Calculated properties

## LuRuGa2 (space group P2_1/m, No. 11), ruthenium-99 Mössbauer spectra
r2SCAN results
Ru isomer shift relative to Ru metal: -0.34 mm/s
quadrupolar coupling constant at the Ru nucleus: -0.36 mm/s
Vzz(Ru): -4.64 ×10²¹ V/m²
EFG asymmetry (Ru): 0.23

## BaSrIn (space group I4mm, No. 107)
r2SCAN results
imaginary part of the interband dielectric function at 3 eV: 5.7
imaginary part of the interband dielectric function at 5 eV: 3.2